First-principles data

SrLa<sub>2</sub>Cu<sub>3</sub>Ag<sub>3</sub> (No. 189) by HSE06 -> calculated band-gap energy 0.00 eV
Ti<sub>2</sub>Cu<sub>7</sub> (No. 12) by MACE-MPA-0 (machine-learned potential) -> cell volume per atom 13.2 Å3/atom